{"compound": "strontium tin sulfide (SrSnS2)", "space_group": "Pmc21", "method": "HSE06 hybrid DFT", "calculated smallest direct gap [eV]": 0.402, "hole effective mass (harmonic mean over directions) [m_e]": 0.095}
{"compound": "AuCl3 (gold trichloride)", "space_group": "P21/c", "system": "ε_biax = +2.25% in the (001) plane", "method": "HSE06+D3(BJ)", "threshold energy for strong absorption (10 per micrometer) [eV]": 2.829, "reflectance R at λ = 589 nm [%]": 16.18, "RI at 589 nm": 2.346, "Im(ñ) at 589 nm": 0.000, "RI at 193 nm": 0.923, "Im(ñ) at 193 nm": 0.186}
{"compound": "cubic perovskite potassium manganese trichloride", "system": "ε_biax = -3% in the (111) plane", "method": "HSE06 hybrid DFT", "a-axis lattice constant [angstrom]": 4.987, "volumetric mass density [g cm⁻³]": 2.689, "mean nearest-neighbour (NN) spacing [angstrom]": 2.686, "shortest center-to-vertex distance in the Cl coordination polyhedron [angstrom]": 2.493, "d_max from Cl to its first coordination shell [angstrom]": 2.493, "lattice strain Δd/d_0 of the (111) planes [%]": 2.706, "lab value": "unstrained KMnCl3 (tetragonal perovskite): density = 2.67 g/cm³ (flotation in toluene)"}
{"compound": "TiBi intermetallic", "space_group": "P63/mmc", "system": "starting from the NiAs-type structure", "method": "HSE06 hybrid DFT", "remark": "doubtful: it includes the strain energy of another functional's geometry", "formation energy [eV/atom]": -0.18}
{"compound": "Pb3Hg2Te5", "space_group": "R-3m", "method": "r2SCAN meta-GGA", "volumetric mass density [g cm⁻³]": 8.570, "mean nearest-neighbour (NN) spacing [angstrom]": 3.156, "a-axis lattice constant [angstrom]": 4.517, "c-axis lattice parameter [angstrom]": 54.64, "⟨d⟩ from the Hg site to its 6 NNs [angstrom]": 3.102}
{"compound": "lanthanum copper hafnium sulfide (La3CuHfS7)", "space_group": "P63", "method": "r2SCAN meta-GGA", "remark": "doubtful: it relaxed to a cell whose proportions differ from the given one's by over 8%", "bulk modulus B [GPa]": 56}
{"compound": "half-Heusler URhSb", "method": "HSE06 hybrid DFT", "magnetic moment per atom [μ_B/atom]": 0.67}
{"compound": "Cd3Hg5S7Se", "space_group": "P3m1", "method": "B3LYP", "calculated smallest direct gap [eV]": 0.646}
{"compound": "SrNi2Ga2 intermetallic", "space_group": "Fddd", "method": "DFT (PBEsol)", "remark": "without LO-TO splitting", "highest optical phonon frequency at Γ [cm-1]": 280}
{"compound": "Cu2CoTiSe4", "space_group": "I-42m", "method": "vdW-DF-cx", "magnetic moment per atom [μ_B/atom]": 0.38}
{"compound": "thortveitite-type indium pyrosilicate", "system": "+1.6% [001] uniaxial strain, lateral dimensions fixed", "method": "LAK", "calculated smallest direct gap [eV]": 3.705}
{"compound": "Rh6PdCu", "space_group": "C2/m", "system": "C2/m order with 83% unlike pairs", "method": "HSE06 hybrid DFT", "calculated energy band gap [eV]": 0.00}
{"compound": "CAl4Br6O", "space_group": "R3m", "method": "HSEsol", "calculated energy band gap [eV]": 2.84}
{"compound": "SrCuIn3", "space_group": "I4mm", "method": "HSE06 hybrid DFT", "formation energy [eV/atom]": -0.35}
{"compound": "Hf6RhIn2", "space_group": "P-62m", "method": "r2SCAN meta-GGA", "volumetric mass density [g cm⁻³]": 12.26, "mean nearest-neighbour (NN) spacing [angstrom]": 2.848, "a-axis lattice constant [angstrom]": 8.063, "c-axis lattice parameter [angstrom]": 3.376, "⟨d⟩ from the In site to its 9 NNs [angstrom]": 3.027}
{"compound": "Mn3Pt", "space_group": "P-4m2", "system": "+1.5% biaxial strain in the (100) plane", "method": "MS-B86bl", "magnetic moment per atom [μ_B/atom]": 0.00}